Simulation summary

Within DFT-r2SCAN, U2Co3Si (space group P63/mmc) (remark: doubtful) is found to have a mean atomic volume of 14.0 Å³/atom.

A15 V$_3$Al (+1% biaxial strain in the (001) plane) was studied in DFT-r2SCAN, where its calculated density equals 5.453 g/cm3, its average nearest-neighbor distance ⟨d$_{NN}$⟩ equals 2.405 angstrom, its distance from vanadium to the closest atom in its first coordination shell equals 2.308 angstrom, its first-shell V bond distance (max.) equals 2.968 angstrom and its strain along the (001) plane normal equals -2.089 %.

Within LDA (VWN), CaAt$_2$ (space group No. 164) is found to have a harmonic mean of the directional hole effective masses of 0.586 mₑ.

CaB4O7 (space group Cmcm) was studied in DFT (LDA), where its theoretical energy band gap equals 6.48 eV.